Formula, Symmetry, System, Functional, Remark, Result
MoCoB, Pnma, "r2SCAN structure, axes b < a < c", PBEsol + Boltzmann transport with a constant mean free path, not checked against measurements, "transverse orbital magnetoresistance ratio averaged over three axes for field times mean free path of 100 T nm 2.5 %; transverse orbital magnetoresistance ratio averaged over three axes for field times mean free path of 1000 T nm 75 %; orbital contribution to the longitudinal magnetoresistance at Bλ = 100 T nm, averaged over x, y and z 0.80 %; orbital contribution to the longitudinal magnetoresistance at Bλ = 1000 T nm, averaged over x, y and z 15 %"
TS1 for Sc–N bond cleavage in Sc(OH)2(H2O)-NHSc(OH)2(H2O) (ScN cluster model) by aqueous HF2⁻, -, "3 further explicit waters, etchant at 1 mol/L, a path on which the metal first binds the new group; at this point: Sc-F forms", ωB97M-V/SMD//B3LYP-D4, -, Sc-N WBO (bond to leaving group) 0.49; intrinsic atomic orbital partial charge on the central scandium atom 1.37 e; IAO partial charge of the leaving nitrogen atom -1.00 e; WBI of the forming Sc–F bond 0.12
amorphous indium gallium zinc oxide with an atomic ratio of In:Ga:Zn = 1:1:4, -, "Zn atom (bonded to 4 O at 1.84 to 2.02 Å), defect-free, quenched sample 3", r²SCAN with semicore states, such values missed their lab check; a learned potential made the glass, nuclear quadrupole coupling constant C_Q of ⁶⁷Zn 25.7 MHz
a-InGaZnO4 (cooling rate 3 K/ps), -, "O atom (bonded to 2 Ga and 1 Zn; 2.86 Å from the defect) at an O vacancy (charge 0; the missing O was bonded to 1 In, 1 Ga and 2 Zn; nearest metals Ga at 1.6 Å, Zn at 1.9 Å, Zn at 2.5 Å, In at 2.5 Å and Ga at 3.5 Å)", r2SCAN, not checked against measurements; a learned potential made the glass; with the core hole its sign may differ, "O 1s binding energy shift in the initial-state approximation, relative to the O mean in the pristine film 0.08 eV; O 1s BE shift (initial state only, same atom, defective minus pristine) -0.09 eV"
gas-phase reaction [MoEt5]2 → 2 MoEt5, -, -, ωB97M(2)//PBE0-D3(BJ), not checked against measurements; a ground state's spin is unsure; the dimer is a loose pair, dissociation enthalpy ΔH at 298 K 24.1 kJ mol⁻¹
"methyl-terminated amorphous SiO2 with residual OH (2.8 Si-CH3 and 1.4 OH per nm²), a model of SiOCH", -, "reaction O-H* + MoOF4 → O-MoOF3* + HF, 1.45 nm² cell, gas at 10 Pa", transition-state theory on rev-vdW-DF2//r²SCAN+rVV10, not checked against measurements; one patch of a glass that a learned potential made; the slab may have a lower form, "E_a,des of the gaseous product at 250 °C (Arrhenius) 0.38 eV; log10 of the rate coefficient for desorption of the gaseous product in s⁻¹ at 250 °C 12.5"
boron nitride, F-43m, "point defect W(B), neutral, 1 unpaired electron", r2SCAN, -, W displacement from the ideal lattice site 0.14 Å
bare alpha-Al2O3 (0001), -, "C atom (bonded to 3 F and C; one of 2 alike) of intact adsorbed hexafluoroacetylacetone (enol), coverage 0.73 per nm²", r²SCAN ΔSCF on r²SCAN+rVV10 geometries, "not checked against measurements; at best metastable, as a reacted form is lower; a bond of the surface opens; less sure, as electrons probably drifted into a level that the hole pulls down", "C 1s XPS chemical shift vs. gas-phase Hhfac (reference C bound to 3 F and C, heavy-neighbor distances 1.32, 1.34, 1.35 and 1.54 Å) -0.76 eV; final-state (screening) part of the C 1s shift (relative to C bonded to 3 F and C in gaseous Hhfac, 1.32, 1.34, 1.35 and 1.54 Å from its heavy neighbours) -1.19 eV"
Si(110) with 100% of its topmost atoms present as Si–H (one H each), -, "band of the antisymmetric deformation of CH3 bonded to Si (6 modes per cell) at the reacting site after the step Si-H* + SiMe3(NMe2) → Si-SiMe3* + HNMe2, 1.3 nm² cell", PBEsol, the product may have lower forms, mean harmonic wavenumber weighted by IR intensity 1370 cm^-1
"indium gallium oxide (amorphous, 1 In per 1 Ga)", -, "O atom (neighbours Ga at 1.90 Å (which has 4 O), Ga at 2.01 Å (5 O), Ga at 2.08 Å (6 O), In at 2.25 Å (6 O); 3.87 Å from the defect) at interstitial H (charge -1; as H on metal; nearest metals In at 1.9 Å, In at 2.3 Å, In at 2.7 Å, In at 3.2 Å and Ga at 3.4 Å)", HSE06 ΔSCF on r²SCAN geometries, "not checked against measurements; a learned potential made the glass; usually not the lowest form at this charge; without the cell's charged background, about 0.2 eV higher per unit of positive charge", ΔBE(O 1s) relative to the O mean in the defect-free film 0.19 eV
β-trisilicon tetranitride, P63/m, "point defect Zr(Si), net spin 0 μB at charge 0 and 1 μB at charge -1", HSE06, such values missed their lab check, full width at half maximum of the emission band at 0 K for hole capture at charge -1 0.56 eV
non-crystalline HfF4, -, "ligand transfer F* + SiCl4 → Cl* + SiFCl3, which hands Cl to a top Hf atom (originally bonded to 6 F), 1.39 nm² cell", ωB97M-V//r²SCAN+rVV10, not checked against measurements; one site of one small amorphous model, "E_ads before reaction (negative = bound) -0.54 eV; energy of the separated products relative to the separated reactants -0.35 eV; ΔE from separated reactants to adsorbed products, prior to desorption -0.83 eV; desorption energy of the volatile product 0.49 eV"
"copper cluster containing 4 atoms, supported on iridium(111)", -, "lowest form found, unreacted with the surface", r²SCAN+rVV10, this method missed its lab check, cluster binding energy per atom vs. separated adatoms on the surface (positive = bound) 0.23 eV; detachment energy of one atom to an isolated adatom 0.33 eV; excess energy per atom relative to the bulk metal 0.25 eV; E_b/n relative to isolated gas-phase atoms (positive = bound) 3.89 eV; energy to split into supported clusters of 2 and 2 atoms 0.61 eV
elementary step CH2CCO* + * → CH2C* + CO* on Rh(111), -, -, RPBE//rev-vdW-DF2, not checked against measurements, "energy change of the surface reaction, each species adsorbed on its own -1.18 eV"
free-standing (011) slab of monoclinic (P21/c) ZrO2 with 8 cation layers, -, with 4 H2O taken up on each face per 38 Å² cell, one-shot HSE06 on r²SCAN+rVV10 orbitals and geometries, not checked against measurements, E_form from bulk monoclinic P21/c and free molecular H2O at 0 K -112.3 meV per cation
AlN(0001) with its top Al layer fully capped by NH2 and NH3 in a 3:1 ratio, -, "F atom (no bond to the surface; accepting 3 H bonds from N) of reacted hexafluorobutadiene (split into C4HF5 (with H from the slab, on N) and F (with no bond to the surface)), coverage 1.00 per nm²", r²SCAN ΔSCF on r²SCAN+rVV10 geometries, "its lab check passed, but had no case like this; the slab has an unscreened polarization field; the slab's own field lowers the top's lines by roughly 0.55 eV against the substrate's; other products may be lower", BE(F 1s) relative to E_vac of the surface prior to adsorption (single-line experimental calibration) 686.31 eV
amorphous In-Ga-Zn oxide (In:Ga:Zn = 4:1:1), -, "In atom (bonded to 5 O at 2.07 to 2.17 Å), defect-free, quenched sample 1", HSE06 on r²SCAN geometries, "such values missed their lab check, which had only other elements; a learned potential made the glass", ¹¹⁵In NMR quadrupolar coupling parameter C_Q 90 MHz
unpassivated clean GaN(10-10) surface, -, "reaction Ge (adatom) + Ga (top layer) → Ge (top layer) + Ga (adatom) (an adatom's exchange into the top layer), 1.32 nm² cell", transition-state theory on HSE06-D3(BJ)//r²SCAN+rVV10, not checked against measurements, log10 k (k in s⁻¹) at 700 °C 5.5; log10 k (k in s⁻¹) at 900 °C 6.7; log10 k (k in s⁻¹) at 1100 °C 7.6
gas-phase dissociation NiCp(OH) → NiCp + OH, -, -, ωB97M-V//ωB97X-D3(BJ), not checked against measurements, bond dissociation energy (BDE) at 0 K 3.94 eV
clean Pt(111), -, "reaction MoO2Cl2 → MoO2Cl* + Cl* at a full inhibitor layer of trimethoxy(propyl)silane (bound by Si(nPr)(OMe)3 → SiC6H15O3* + ½ H2; 1.8 per nm²), less one molecule per cell,, 1.67 nm² cell, gas at 10 Pa", transition-state theory on r²SCAN+rVV10, "not checked against measurements; an unconfirmed saddle; the product can fall back, so it assumes a further step that takes 1 s; with estimated vibrations", "log10 of the net turnover frequency in s⁻¹ at 250 °C, neglecting competing reactions 3.0; log10 of the net turnover frequency in s⁻¹ at 400 °C, neglecting competing reactions 2.4; log10 of the net turnover frequency in s⁻¹ at 550 °C, neglecting competing reactions 0.7"
Co-doped monoclinic ZrO2 (P21/c) with Co on 9.38% of cation sites and charge-compensating vacancies on 4.69% of O sites, -, "stress-free, one quasi-random Zr29Co3O61 cell", r²SCAN+rVV10, -, mean Bader charge on Co atoms 1.37 e; mean Bader charge on Zr atoms 2.67 e; mean Bader charge on O atoms -1.34 e
zinc blende indium(III) phosphide, F-43m, "(H(i)–Be(In)) defect complex, charge 0, C3v symmetry, local vibrational mode: the 6th highest of 7 found about its light atoms, 2-fold degenerate, in a phonon gap", r2SCAN, "its lab check passed, but had no case like this; further local modes may be missing", harmonic wavenumber 230 cm^-1
bare Cu(111), -, "surface Cu atom (bonded to 9 Cu, and to O of the adsorbate; 0.1 Å above the adsorbate-free surface's top heavy atom; one of 3 alike) beside reacted N2O (split into N2 (on Cu) and O (on Cu)), coverage 1.14 per nm²", r²SCAN on r²SCAN+rVV10 geometries, other products may be lower, "atoms-in-molecules (AIM) charge on Cu in the ground state 0.24 e; final-state Bader charge of Cu, including the core-hole charge 0.71 e"
surface reaction cyclo[CH(SiI2)CHCHCHCH]* → (C5H5)* + SiI2* over the Si-terminated (10-12) plane of NbSi2, -, -, RPBE//rev-vdW-DF2, not checked against measurements; a bond is so stretched that an adsorbate may be little more than its pieces; the surface itself rearranges, "energy change of the surface reaction, each species adsorbed on its own -0.10 eV"